non-crystalline In–Ga–Zn oxide with [In]:[Ga]:[Zn] = 2:1:3, O atom (bonded to 1 Ga and 3 Zn; 3.59 Å from the defect) at an O vacancy (charge +2; the missing O was bonded to 3 In and 1 Zn; nearest metals In at 2.1 Å, In at 2.4 Å, In at 2.7 Å, Zn at 2.8 Å and Zn at 3.4 Å)
functional: DFT-r2SCAN
remark: such values missed their lab check; a learned potential made the glass; includes a lasting rearrangement of the glass
¹⁷O quadrupolar coupling constant C_Q: -2.64 MHz
EFG tensor asymmetry: 0.59

a-InGaO (In:Ga = 1:5), O atom (bonded to 2 In and 1 Ga; 3.15 Å from the defect) at an O vacancy (charge 0; the missing O was bonded to 3 Ga; nearest metals Ga at 1.5 Å, Ga at 1.8 Å, Ga at 2.4 Å, Ga at 2.9 Å and In at 3.6 Å)
functional: DFT-r2SCAN
remark: such values missed their lab check; a learned potential made the glass
¹⁷O quadrupolar coupling constant C_Q: 4.52 MHz
EFG tensor asymmetry: 0.65

non-crystalline In–Ga–Zn oxide with [In]:[Ga]:[Zn] = 3:1:1, O atom (bonded to 3 In and 1 Zn at 2.02 to 2.25 Å), defect-free quenched configuration #7
functional: r2SCAN with semicore states
remark: such values missed their lab check; a learned potential made the glass
¹⁷O quadrupolar coupling constant C_Q: 2.62 MHz

amorphous In-Ga-Zn oxide (In:Ga:Zn = 2:3:1), O atom (bonded to 3 In and 1 Ga; 4.00 Å from the defect) at interstitial H (charge -1; as a hydroxyl; nearest metals Ga at 2.6 Å, Ga at 2.6 Å, Ga at 2.8 Å, Ga at 3.4 Å and Zn at 3.4 Å)
functional: DFT-r2SCAN
remark: such values missed their lab check; a learned potential made the glass; it may ionize in a larger cell; metals trap two of the electrons, and in HSE06 such forms are almost never as stable as charge +1; the sign means little, as η is near 1
¹⁷O quadrupolar coupling constant C_Q: 2.68 MHz
EFG tensor asymmetry: 0.94

amorphous Ga-Zn oxide (Ga:Zn = 5:1), O atom (bonded to 3 Ga; 3.04 Å from the defect) at interstitial H (charge -1; as H on metal; nearest metals Ga at 1.6 Å, Ga at 2.6 Å, Ga at 2.7 Å, Ga at 2.8 Å and Zn at 2.9 Å)
functional: HSE06 on r2SCAN geometries
remark: such values missed their lab check; a learned potential made the glass; usually not the lowest form at this charge
¹⁷O quadrupolar coupling constant C_Q: 6.30 MHz

a-GaZnO (Ga:Zn = 1:2), O atom (bonded to 4 Zn; 3.19 Å from the defect) at an O vacancy (charge 0; the missing O was bonded to 1 Ga and 2 Zn; nearest metals Zn at 1.3 Å, Ga at 1.6 Å, Zn at 2.2 Å, Zn at 3.4 Å and Ga at 3.4 Å)
functional: LAK on r2SCAN geometries
remark: such values missed their lab check; a learned potential made the glass
¹⁷O quadrupolar coupling constant C_Q: 1.81 MHz

a-GaZnO (Ga:Zn = 1:1), O atom (bonded to 2 Ga and 1 Zn at 1.81 to 2.03 Å), defect-free quenched configuration #5
functional: LAK on r2SCAN geometries
remark: such values missed their lab check; a learned potential made the glass
¹⁷O quadrupolar coupling constant C_Q: 4.87 MHz

amorphous Ga-Zn oxide (Ga:Zn = 1:5), O atom (bonded to 1 Ga and 3 Zn; 2.85 Å from the defect) at an O vacancy holding one H (charge +1; as H on metal; the missing O was bonded to 1 Ga and 3 Zn; nearest metals Ga at 1.7 Å, Zn at 2.0 Å, Zn at 2.3 Å, Zn at 2.4 Å and Zn at 3.4 Å)
functional: DFT-r2SCAN
remark: such values missed their lab check; a learned potential made the glass
¹⁷O quadrupolar coupling constant C_Q: 3.19 MHz
EFG tensor asymmetry: 0.17

a-InZnO (In:Zn = 1:1), O atom (bonded to 1 In and 3 Zn; 3.24 Å from the defect) at an O vacancy (charge 0; the missing O was bonded to 1 In and 3 Zn; nearest metals In at 1.9 Å, Zn at 2.0 Å, Zn at 2.3 Å, Zn at 2.4 Å and In at 2.9 Å)
functional: DFT-r2SCAN
remark: such values missed their lab check; a learned potential made the glass; it may ionize in a larger cell
¹⁷O quadrupolar coupling constant C_Q: 2.33 MHz
EFG tensor asymmetry: 0.72

Ga2O3 (amorphous), O atom (bonded to 3 Ga; 3.88 Å from the defect) at interstitial H (charge +1; as a hydroxyl; nearest metals Ga at 2.3 Å, Ga at 2.4 Å, Ga at 2.7 Å, Ga at 2.7 Å and Ga at 3.0 Å)
functional: LAK on r2SCAN geometries
remark: such values missed their lab check; a learned potential made the glass
¹⁷O quadrupolar coupling constant C_Q: 5.19 MHz

amorphous In-Ga-Zn oxide (In:Ga:Zn = 1:3:2), O atom (bonded to 2 In and 2 Zn at 1.95 to 2.59 Å), defect-free, quenched sample 6
functional: r2SCAN with semicore states
remark: such values missed their lab check; a learned potential made the glass
¹⁷O quadrupolar coupling constant C_Q: 4.06 MHz

a-InZnO (In:Zn = 1:5), O atom (bonded to 1 In and 3 Zn; 4.00 Å from the defect) at interstitial H (charge -1; as a hydroxyl; nearest metals Zn at 2.3 Å, Zn at 2.5 Å, Zn at 2.5 Å, Zn at 2.5 Å and In at 2.8 Å)
functional: HSE06 on r2SCAN geometries
remark: such values missed their lab check; a learned potential made the glass; it may ionize in a larger cell; metals trap two of the electrons, and in HSE06 such forms are almost never as stable as charge +1; includes a lasting rearrangement of the glass
¹⁷O quadrupolar coupling constant C_Q: -1.94 MHz